Calculated properties

Calculations on a free-standing (111) film of 5 cation layers cut from non-polar orthorhombic (Pbcn) Hf0.5Zr0.5O2 (indexed on a 4.9 × 5.7 × 5.2 Å cell, Hf and Zr in alternate planes, bare) with LDA on r2SCAN+rVV10 geometries (remark: not checked against measurements; it may have no barrier to the lower form; only metastable) yield a γ_surf (mean of both faces) of 1.50 J/m², an E − E(bulk monoclinic P21/c) of 648.1 meV per cation and a size of the vacuum-level shift from one face to the other of 0.14 eV.

With r2SCAN on r2SCAN+rVV10 geometries, we obtain for a free-standing (101) slab of tetragonal (P42/nmc) HfO2 with 5 cation layers (indexed on a 3.6 × 3.6 × 5.2 Å cell, 1×2 cell, bare) (remark: not checked against measurements; it may have no barrier to the lower form; only metastable) a γ_surf (mean of both faces) of 1.30 J/m², an E − E(bulk monoclinic P21/c) of 509.0 meV per cation and a size of the vacuum-level shift from one face to the other of 0.01 eV.

Calculations on a (430) slab of nickel monoaluminide (Pm-3m) (unreconstructed, vicinal to (110), lowest-energy edge termination in PBEsol at midway chemical potentials, whose least coordinated atom is Al with 8 neighbours, with 0.5 more Al atoms per period than the crystal and its terraces would have) with DFT-PBEsol (remark: not checked against measurements) yield a γ_surf (chemical potentials midway between the pure elements' limits) of 1.91 J/m².

Calculations on the (101) surface of Al3Ti (I4/mmm) (outer planes as cut: Al/Al/Al/Ti at depths of 0.0/0.9/1.8/2.6 Å, axes: 3.8 × 3.8 × 8.6 Å) with RPBE//rev-vdW-DF2 (remark: not checked against measurements) yield a γ_surf (at mid-range chemical potentials) of 1.60 J/m².

Calculations on a free-standing (100) film of 8 cation layers cut from anatase (I41/amd) TiO2 (2×1 cell, with 4 HCl taken up on each face per 72 Å² cell) with PBEsol on r2SCAN+rVV10 geometries (remark: not checked against measurements) yield a γ_surf (mean of both faces, relative to the crystal and free HCl at 0 K) of -0.23 J/m² and a ΔE per adsorbed HCl with respect to the clean film (negative when adsorption is favored) of -1.034 eV.

With one-shot HSE06 on r2SCAN+rVV10 orbitals and geometries, we obtain for a freestanding ZrO2 membrane with (001) faces and 6 cation layers, derived from the monoclinic P21/c polymorph (with 1 HF taken up on each face per 27 Å² cell) (remark: not checked against measurements) a γ_surf (mean of both faces, relative to the crystal and free HF at 0 K) of 0.11 J/m², an E − E_ref (ref.: bulk monoclinic P21/c with isolated HF at 0 K) of 31.4 meV per cation and a ΔE per adsorbed HF with respect to the clean film (negative when adsorption is favored) of -2.285 eV.

Calculations on a free-standing (11-20) film of 10 cation layers cut from wurtzite (P63mc) ZnO (at +2% biaxial strain, bare) with LDA on r2SCAN+rVV10 geometries (remark: not checked against measurements) yield a γ_surf (mean of both faces, relative to the equally strained crystal) of 1.13 J/m², an energy relative to the bulk wurtzite (P63mc) phase without strain of 236.5 meV per cation, an energy of the equally strained crystal that it was cut from relative to the bulk wurtzite (P63mc) phase without strain of 23.1 meV per cation and a size of the vacuum-level shift from one face to the other of 0.01 eV.

With one-shot HSE06 on r2SCAN+rVV10 orbitals and geometries, we obtain for a free-standing (101) film of 6 cation layers cut from rutile (P42/mnm) SnO2 (with 1 NH3 taken up on each face per 27 Å² cell) (remark: not checked against measurements) a γ_surf (mean of both faces, relative to the crystal and free NH3 at 0 K) of 0.71 J/m², a formation energy from bulk rutile (P42/mnm) and free NH3 molecules at 0 K of 201.2 meV per cation and a ΔE per adsorbed NH3 with respect to the clean film (negative when adsorption is favored) of -1.576 eV.